Within MACE-MPA-0 (machine-learned potential), the CsCl-type AlNi (110) surface (10.2 Å film) is found to have a surface energy per unit area of 1.57 J/m2.
the Li₂BaGeS₄ (100) surface (I4̄2m) (16.7 Å film) was studied in vdW-DF-cx (remark: doubtful: it includes the strain energy of another functional's geometry), where its surface energy per unit area equals 0.64 J/m2.
the PdTiGe (101̄0) surface (P6̄2m) (3.8 Å film) was studied in PBEsol, where its surface energy per unit area equals 1.94 J/m2.
Within vdW-DF-cx, the (11-20) surface of Ga3P2As (P3m1) (3.9 Å film) (remark: doubtful: it includes the strain energy of another functional's geometry) is found to have a surface energy per unit area of 0.74 J/m2.
Within PET-OMAD-S (machine-learned potential), the α-quartz GeO₂ (0001) surface (P3₁21) (13.3 Å film) is found to have a surface energy per unit area of 0.65 J/m2.
Within LDA (VWN), the rock-salt AlAs (001) surface (Fm3̄m) (5.2 Å film) (remark: doubtful: it includes the strain energy of another functional's geometry) is found to have a surface energy per unit area of 0.55 J/m2.
the ZrHfO₄ (001) surface (P2₁/c) (5.4 Å film) was studied in PBEsol (remark: doubtful: it includes the strain energy of another functional's geometry), where its surface energy per unit area equals 1.33 J/m2.
Within PET-OMat-S (machine-learned potential), the Al₂CTe (112̄0) surface (R3m) (3.6 Å film) is found to have a surface energy per unit area of 0.40 J/m2.
Within PBE, the (100) surface of RhO2 (P42/mnm) (6.7 Å film) (remark: doubtful: it includes the strain energy of another functional's geometry) is found to have a surface energy per unit area of 1.44 J/m2.
Within PBEsol, the Hf₂CH (112̄0) surface (R3̄m) (8.2 Å film) is found to have a surface energy per unit area of 2.94 J/m2.
Within PBE+D3(BJ), the (110) surface of zinc-blende CdS (F-43m) (16.5 Å film) (remark: doubtful: it includes the strain energy of another functional's geometry) is found to have a surface energy per unit area of 0.53 J/m2.
the wurtzite GaN (101̄0) surface (11.0 Å film) was studied in LDA (remark: doubtful: it includes the strain energy of another functional's geometry), where its surface energy per unit area equals 1.92 J/m2.